DFT results

1. trigonal Cs1 Ir1 Se2 [P-3m1]: hybrid DFT (HSE06) m_e* 0.41 mₑ
2. NaLiBe2As2 [P-3m1]: optB86b-vdW E_form -0.4 eV per atom
3. In4P3Sb [Amm2], +1.5% biaxial strain in the (100) plane: SOGGA (remark: without LO-TO splitting) highest-frequency Γ mode without LO–TO splitting 299 cm⁻¹
4. tetragonal Ni1 Ti2 [I4/mcm], on the lattice of Hf2Ni: DFT (r2SCAN) density of states N(E) averaged over approximately E_F ± 0.2 eV 1.744 states/eV per atom